Computed values

CuO [P42/mmc], +2.4% uniaxial strain along [001] / DFT (PBEsol) / phonon-limited resistivity at 300 K: 32.2 μΩ cm
TiZrCN [R3m] / r2SCAN meta-GGA / phonon-limited resistivity at 300 K: 15.7 μΩ cm
KSr3Zn2 [P4mm] / r2SCAN meta-GGA / phonon-limited resistivity at 300 K: 47.5 μΩ cm
ZrIn2Ga [I4/mmm] / DFT (PBEsol) / phonon-limited resistivity at 300 K: 11.3 μΩ cm